Calculated properties

Al2PCl (P-6m2); PBE0@PBE; calculated bandgap energy: 2.06 eV
Pb6SSe2Te3 (#5), +1.6% biaxial strain in the (100) plane; PBE; electron effective mass: 0.17 m0